LaSbSiO6 (P312) | r2SCAN meta-GGA | volume: 13 Å3/atom
UPb2O5 (Immm) | HSE06+D3 | volume: 16 Å3/atom
AlNi3Fe2 (P4/mmm) | r2SCAN meta-GGA | volume: 11 Å3/atom
Pt2W (Cmcm) | r2SCAN meta-GGA | volume: 15 Å3/atom
L21 ZnCo2Ge | r2SCAN meta-GGA | volume: 12 Å3/atom
Mo2TaC3 (P63/mmc) | DFT (PBEsol) | volume: 10 Å3/atom
Nb3WSe8 (P63/mmc) | vdW-DF-cx | volume: 21 Å3/atom
Al3Ni3Si4 (Im-3m) | r2SCAN meta-GGA | volume: 13 Å3/atom